crystal & symmetry & case & theory & result & experiment \\
\hline
SrLaPd & Cmcm & - & r2SCAN+rVV10 & heat of formation -0.51 eV atom⁻¹ & - \\
P2O3F4 & Pcca & - & HSE06+D3 & calculated smallest valence-to-conduction band separation at the same k-point 7.85 eV; ρ 2.41 g/cm³; decomposition energy ΔE$_{d}$ (compound minus competing phases) 4 meV atom⁻¹ & - \\
rhombohedral NbNaO$_{3}$ & R3c, No. 161 & - & HSE06, with r2SCAN's spin-orbit correction & calculated cell absorber E$_{g}$ 4.27 eV & NbNaO3 (Pbcm): band gap = 3.4 eV (approximate typical value) \\
DyMgIn & P-62m & (30-31) surface & r2SCAN meta-GGA & workfunction 3.77 eV & - \\
Mg5VO6 & C2/m & - & HSE06 hybrid DFT & calculated smallest valence-to-conduction band separation at the same k-point 3.33 eV; ρ 3.94 g/cm³; decomposition energy ΔE$_{d}$ (compound minus competing phases) 7 meV atom⁻¹ & - \\
BaP$_{8}$ & P$\bar{1}$, No. 2 & - & diffusion Monte Carlo on cohesion (with LDA's fixed nodes, against r2SCAN) & cohesive energy correction ΔE$_{coh}$ from diffusion quantum Monte Carlo -0.09 eV atom⁻¹ & - \\
ZnTi$_{2}$N & P6$_{3}$/mmc, No. 194 & - & r2SCAN meta-GGA & shear modulus 103 GPa; modulus of elasticity 252 GPa & - \\
CuPd$_{4}$Fe$_{3}$ & P4/mmm, No. 123 & double counting: fixed, kelvin: 600 & r2SCAN+DMFT at 600 K with a fixed double counting & magnetic-ion contribution to the states at the poorer edge of the DMFT gap (0 if there is no gap or a wide band sets it) 0.00 % & - \\
Na3YBr6 & P21/c & - & HSE06 hybrid DFT & calculated energy band gap 5.54 eV & - \\
CdCu$_{2}$GeTe$_{3}$S & Cm, No. 8 & - & HSE06 hybrid DFT & calculated energy band gap 0.84 eV & - \\
Al$_{2}$Ag$_{3}$Ba & Cmcm, No. 63 & - & r2SCAN meta-GGA & cell volume per atom 22.4 A^3/atom & - \\
Li3V5O8 & R-3m & - & r2SCAN meta-GGA & cell volume per atom 8.9 A^3/atom & - \\